First-principles data

With HSEsol, we obtain for ZnAu3 [Pm-3m] a near-Fermi-level density of states (DOS, window half-width ≈ 0.2 eV) of 0.250 states/eV per atom, a mean Fermi velocity ⟨vF⟩ of 12.79 10⁵ m/s, a polycrystalline shear modulus in the Voigt-Reuss-Hill approximation of 26.98 GPa, a VRH-averaged elastic modulus E of 76.61 GPa, an elastic stiffness c11 of 177.8 GPa and an elastic stiffness c12 of 149.1 GPa.
Calculations on Ta2Zr2GeSi [P4mm] with HISS+SOC yield a near-Fermi-level density of states (DOS, window half-width ≈ 0.2 eV) of 0.399 states/eV per atom.
With DFT-HSE06, we obtain for BaNi2P4 [Immm] a near-Fermi-level density of states (DOS, window half-width ≈ 0.2 eV) of 0.188 states/eV per atom.
With HSE03, we obtain for YGe3 [Cmcm] (+2% uniaxial deformation along [010]) a near-Fermi-level density of states (DOS, window half-width ≈ 0.2 eV) of 0.261 states/eV per atom, a strain energy of 3.064 meV/atom and a uniaxial stress (tension positive) of 2.434 GPa.